First-principles data

gaseous GaF3, name: gallium trifluoride
functional: binary-encounter-Bethe (BEB) theory on G0W0 levels//ωB97X-D3(BJ)
remark: not checked against measurements
total electron-impact ionization cross section at 20 eV: 0.857 Å²
total electron-impact ionization cross section at 30 eV: 2.64 Å²
total electron-impact ionization cross section at 50 eV: 4.73 Å²
total electron-impact ionization cross section at 70 eV: 5.68 Å²
total electron-impact ionization cross section at 100 eV: 6.17 Å²
total electron-impact ionization cross section at 200 eV: 5.88 Å²